Simulation summary

PBEsol predicts that YSc4Pd5 in P4/mmm has a V/N of 18.1 A^3/atom. MS0 gives YPt2Si in Pnma a D(E) averaged from about 0.4 eV below to about 0.4 eV above E_F of 0.361 states/eV per atom. r2SCAN predicts that As at the S position (As_{S}) (next to 4 Zn) in MgZn2S3 in P31m (site fraction 1/18) has a total spin moment m_s of the cell of 0.999 μ_B and a highest spin moment of any atom of 0.251 μ_B. PET-MAD-S 1.6+D3(BJ) (machine-learned potential) predicts that As at the S position (As_{S}) (site 5 of 8) in Sn3Pt2S8Se2 in P3m1 (site fraction 1/24) has an energy of substitution of 0.55 eV. MACE-MPA-0 (machine-learned potential) gives Ti2GaSnGe2 in P1 a polycrystalline shear modulus in the Voigt-Reuss-Hill approximation of 73.11 GPa, a Young's modulus (Voigt–Reuss–Hill average) of 180.7 GPa, a highest phonon frequency at q = 0 for the cell used in the calculation of 288.1 cm^-1, a mixing energy relative to Ti2GaGe3 and Ti2GaSn3 in the Amm2 structure of 28.91 meV/atom, a Hill-averaged Poisson ratio of 0.236 and a polycrystalline P-wave velocity of 5.522 km s⁻¹. r2SCAN+rVV10 gives Br at the O position (Br_{O}) (4-fold site) in gamma-Ba4Ta2O9 in P63/m (site fraction 1/18) a total spin moment m_s of the cell of 1 μ_B. r2SCAN predicts that full-Heusler HfNi2Sn in Fm-3m has a D(E) averaged from about 0.4 eV below to about 0.4 eV above E_F of 0.488 states/eV per atom. sX-LDA gives a (101)-oriented Rb2OsO4 surface in I-42m (10.2-Å-thick slab) a computed minimum direct band gap of 2.117 eV. SOGGA gives Ir at the Pt position (Ir_{Pt}) in PtAgF4 in Fmmm (site fraction 1/4) (remark: doubtful: it includes the strain energy of another functional's geometry) an energy of substitution of 0.30 eV. r2SCAN predicts that Cl at the O position (Cl_{O}) in BaRu2O6 in P-31m (with 5.56% chlorine) has an a of 5.337 Å, a c lattice constant of 5.551 Å, a mean dopant–neighbour distance over the 2 closest atoms of 2.468 Å and a ΔV_atom/V_atom of 2.914 %. r2SCAN gives the (100) surface of Ca2CuF8 in C2/m (13.3 Å film) a magnetic moment per atom of 0.09 μ_B/atom. PBEsol predicts that Hf at the Cr position (Hf_{Cr}) in Ta2CrC3 in P-3m1 (site fraction 1/8) (remark: doubtful: two programs disagree under PBEsol) has an energy of substitution of -1.88 eV. BEEF-vdW gives In4NAs2Sb in R3m a D(E) averaged from about 0.4 eV below to about 0.4 eV above E_F of 0.129 states/eV per atom. r2SCAN+D3(BJ)-ATM predicts that a (010)-oriented ScNbO4 surface in C2/c (5.2-Å-thick slab) (remark: doubtful: the cells may differ in a second way, such as a distortion that only some of them made, so their differences needn't come from the stated change) has an electron affinity χ of 2.87 eV. PBEsol gives W substituting for Mn in B2 NiMn in Pm-3m (1 in 16) a D(E) averaged from about 0.4 eV below to about 0.4 eV above E_F of 0.960 states/eV per atom, a spin polarization near the Fermi level of -29.34 %, a total spin moment m_s of the cell of 61.14 μ_B and a highest spin moment of any atom of 3.392 μ_B. WC gives Ba2GaAsP in Pmmn a D(E) averaged from about 0.4 eV below to about 0.4 eV above E_F of 0.320 states/eV per atom.